First-principles data

Calculations on MgInAlO₄ (No. 160) with GGA-PBEsol (remark: without LO-TO splitting) yield a highest optical phonon frequency at Γ of 704 cm⁻¹.